Simulation summary

Calculations on Ti on Ga's site near the interface of amorphous Al2O3 on amorphous InGa3Zn2O8 (0.4 Å into the amorphous InGa3Zn2O8 from interface 1, at a site bonded to 4 O) with HSE06 (remark: one site in one model; this method missed its lab check) yield an isotropic hyperfine coupling constant A_iso of the 47Ti nucleus with the most spin density, charge state 0 of -47.4 MHz.